DFT results

reduced-density amorphous InGaZnO4 (ρ = 5.24 g cm⁻³), O atom (bonded to 1 In, 1 Ga and 1 Zn; to 2 In and 1 Ga without the defect; 2.85 Å from the defect) at interstitial H (charge -1; as a hydroxyl; nearest metals Zn at 2.6 Å, In at 2.7 Å, In at 2.7 Å, Ga at 3.0 Å and Ga at 3.3 Å) by DFT (r2SCAN) (remark: such values missed their lab check; a learned potential made the glass; metals trap two of the electrons, and in HSE06 such forms are almost never as stable as charge +1; includes a lasting rearrangement of the glass; the sign means little, as η is near 1) → nuclear quadrupole coupling constant C_Q of ¹⁷O 4.10 MHz, EFG tensor asymmetry 0.92